YScSi₂O₇ (C2, #5) by PBEsol -> mean Sc–neighbor distance (6 nearest neighbors) 2.114 Å, mean Y–neighbor distance (6 nearest neighbors) 2.266 Å